{"formula": "3R-NbS2", "sg": "R3m", "xc": "PBE+D3(BJ)", "DOS within ~0.2 eV of EF [states/eV per atom]": 0.858, "⟨vF⟩ [10⁵ m/s]": 2.493}
{"formula": "Ga2InN3", "sg": "P-3m1, trigonal", "xc": "PBEsol", "Voigt–Reuss–Hill shear modulus [GPa]": 119.9, "polycrystalline Young's modulus (Hill) [GPa]": 301.9, "elastic stiffness c11 [GPa]": 387.7, "elastic stiffness c12 [GPa]": 140.4, "elastic stiffness c13 [GPa]": 94.17}